Computed values

[PBEsol] lanthanum antimonide (La2Sb) (Pnma), (1 1 0) face, 8.1 Å slab: computed band gap = 0.00 eV; vs measured: bulk La2Sb (I4/mmm): band gap 0 eV (a metal, no gap)
[PBEsol] Ti-Ta-Co compound Ti5TaCo4 (P4/mmm), (1 1 0) face, 6.3 Å slab: computed band gap = 0.00 eV
[HISS] BaRh2GeP, (100) film, around 8 Å in thickness: computed band gap = 0.00 eV
[HISS] VRu3 (P63/mmc), (10-10) surface, 4.7 Å film: computed band gap = 0.00 eV
[r2SCAN] iron cobalt germanide (FeCo3Ge) (Cmcm), (1 1 0) face, 7.6 Å slab: computed band gap = 0.00 eV
[HSE12s] tantalum niobium telluride (Ta2Nb3Te4) (Cm): computed band gap = 0.00 eV
[PBEsol] TiAu2Zn2 (Cmcm), (001) surface, 4.3 Å film: computed band gap = 0.00 eV
[vdW-DF2] (1 1 0)-oriented Ti2CO surface (I4_1/amd), 7.5 Å slab: computed band gap = 0.00 eV
[r²SCAN+D3(BJ)] VS3 (P-1): computed band gap = 0.18 eV
[HSE06] Ir-Co-Ni compound IrCo7Ni2 (C2/m), (1 1 0) face, 9.8 Å slab: computed band gap = 0.00 eV
[GAM] CeRuSn (C2/m): computed band gap = 0.00 eV
[HLE16] Ta-Ru-In compound TaRu2In (P4/mmm), (1 1 0) face, 6.7 Å slab: computed band gap = 0.00 eV
[HSE06] Mg-Y-Au compound MgYAu2 (P4/mmm), (1 1 0) face, 4.8 Å slab: computed band gap = 0.00 eV
[HSEsol] calcium hafnium zirconium nitride (Ca3HfZr2N6) (C2/m), (1 0 0) face, 7.0 Å slab: computed band gap = 1.70 eV
[HSE06] Co3NiCu10 (C2): computed band gap = 0.00 eV
[HSE12s] tungsten cobalt germanide (WCoGe) (P-62m), (10-10) face, 5.2 Å slab: computed band gap = 0.00 eV